Calculated properties

[r2SCAN+rVV10] Rb3Bi3UTe8 in R-3m: E_hull = 27 meV atom⁻¹, energy of cohesion = 3.17 eV per atom, D_calc = 5.88 g/cm³, SOC-corrected formation energy = -0.711 eV per atom